First-principles data

Within r2SCAN, the PbSbAsO6(11-20) surface in P312 (film 10.4 angstroms in thickness) is found to have an electron affinity χ of 4.66 eV.
AlInO3 in R3c was studied in r2SCAN, where its lattice constant a equals 5.145 angstrom, its lattice constant c equals 13.32 angstrom, its ρ_calc equals 6.193 g/cm³, its mean nearest-neighbour distance equals 1.930 angstrom and its minimum atomic pair distance r_min equals 1.887 angstrom.
Within PBEsol, the (110) surface of KF in Fm-3m (16.9 Å film) is found to have an E_vac − E_VBM of 5.64 eV. Measurements on KF (Fm-3m) find an ionisation energy of 10.44 eV (photoelectric threshold).
the PdAg3(100) surface in I4/mmm (film 4.1 angstroms in thickness) was studied in PBE (remark: doubtful), where its density of states N(E) averaged over approximately E_F ± 0.2 eV equals 0.435 states/eV per atom.
The (111) surface of purple plague (Al2Au) in Fm-3m (17.3 Å film) was studied in LDA, where its density of states N(E) averaged over approximately E_F ± 0.2 eV equals 0.415 states/eV per atom.
Within PBEsol, Ge substituting for Ga (site 1 of 6) in Ga2PAs in P3m1 (1 in 18) is found to have a lattice constant a of 3.917 angstrom, a lattice constant c of 19.41 angstrom, a mean distance between the dopant and its 4 nearest neighbours of 2.478 angstrom and a relative change in volume per atom of 0.695 %.
A two-dimensional structure of H2NiO2 in P-3m1 (4-layer stack) was studied in LDA, where its E_vac − E_VBM equals 2.01 eV.
The (010) surface of Co4HfZrSi4 in C2/m (5.6 Å film) was studied in PBE, where its vacuum work function equals 4.51 eV.